Within r2SCAN, Pd3Ni3Ag2AuSn6 (space group R3) is found to have a calculated band gap of 0.00 eV.
Within HSE06, KAuCdS2 (space group P2/c) (on the lattice of KAuCdSe2) is found to have a calculated band gap of 2.90 eV.